Calculated properties

InAlP2 [I-42d], neutral In vacancy, In-rich; r2SCAN; formation energy of the unrelaxed defect 4.88 eV; change in total magnetic moment 3 μ_B